Simulation summary

| Crystal | Symmetry | Case | Theory | Result |
|---|---|---|---|---|
| Al<sub>2</sub>GaAs<sub>2</sub>Sb | #156 | (11-20) facet, film thickness 8.3 Å | LDA | calculated min. direct gap 1.161 eV |
| Hf<sub>2</sub>RuNi intermetallic | #123 | (110) facet, film thickness 9.1 Å | PET-OMat-S (machine-learned potential) | γ<sub>surf</sub> 1.65 J/m² |